1. wurtzite AlN in P63mc, Ge on Al's site next to Ge on Al's site, charge -1, spin 1/2, about Cs symmetry, nucleus: N with 3 Al at 1.81 to 1.93 Å and 1 Ge at 1.88 Å, 1.88 Å from the atom with the most spin: PBEsol on HSE06 geometries (remark: this charge is never the stable one) isotropic part of the nitrogen-14 hyperfine tensor 17.8 MHz, ¹⁴N dipolar HFCC A_dip (A∥ = A_iso + 2A_dip) 4.90 MHz, quadrupolar coupling constant C_Q for nitrogen-14 -2.03 MHz, Voronoi spin population of the atom 0.110 electrons